First-principles data

compound, symmetry, case, functional, remark, result, experiment
"ZrO2: monoclinic ZrO2 with 2 C and 1 Y added, and 1 Zr removed, in charge state −1, structure 1041e8", -, -, r²SCAN, -, energy difference ΔE with respect to the starting configuration -4.06 eV, -
Zr2ReCu, Fm-3m, (111) surface, r2SCAN+rVV10, -, WF 3.55 eV, -
tin in germanium (001) strained by +1% and exposed to hydrogen at Δμ = 0 eV, -, -, our DFT code (LDA), -, surface formation energy 0.353 J/m^2; average surface stress 0.305 N/m; distance to the nearest phase boundary 0.091 eV; ΔE_seg -0.112 eV, -
palladium selenate (PdSeO4), C2/c, -, HSE06, -, "theoretical smallest direct band-gap energy E_g,dir 3.46 eV", -
BaSr2Pt3, Cmcm, -, r2SCAN+rVV10, -, mass density 9.23 g/cm^3; energy above the lowest-energy combination of other phases 36 meV/atom; E_coh 4.89 eV atom⁻¹; Fermi-level density of states 0.12 per eV per atom, -
RbNa2BaH5, Amm2, -, r²SCAN, -, mean atomic volume 18.0 A^3/atom, -
LiSrPt, P63/mmc, (10-11) surface, PBE, -, WF 2.75 eV, -
Sr3ScCrO6, R-3c, -, r²SCAN, -, mean atomic volume 13.4 A^3/atom, -
BaBeS2(120) surface, P21/c, -, r2SCAN+rVV10, -, surface energy 0.60 J/m^2, -
"Si: silicon with 1 Cu, 1 Si and 2 H added, in charge state +1, structure 7d1cb1", -, -, r²SCAN, -, energy difference ΔE with respect to the starting configuration -2.10 eV, -
"InP: InP with 1 P, 1 Si, 1 Zn and 1 H added, and 2 In removed, structure af2189", -, -, our DFT code (PBEsol), -, energy difference ΔE with respect to the starting configuration -0.47 eV, -
TbAl2, Fd-3m, -, r²SCAN, -, mass density 5.84 g/cm^3; energy above the lowest-energy combination of other phases -89 meV/atom; Fermi-level density of states 0.71 per eV per atom, density 5.807 g/cm³ (X-ray density)
"SnO, doped with 10^18.75 cm⁻³ K, grown at 300 °C with anion share 1", -, -, VASP (PBEsol), an upper limit, log₁₀(compensating charge density/cm⁻³) 12, -
tin dioxide (SnO2), P-3m1, (0001)-oriented surface, rev-vdW-DF2, -, ionization energy 8.44 eV, SnO2 (P42/mnm): ionisation energy 7.9 eV
CaPdSi3, I4mm, (110) surface, r²SCAN, -, surface energy 0.95 J/m^2, -
NaTaO2, P63/mmc, hydrogen at an interstitial site (H_i), "r2SCAN, against HSE06's band edges", -, donor energy level below the bottom of the conduction band 0.94 eV; interstitial hydrogen acceptor energy E_A − E_V 1.42 eV; depth of the deepest CTL from the closest band edge 0.94 eV, -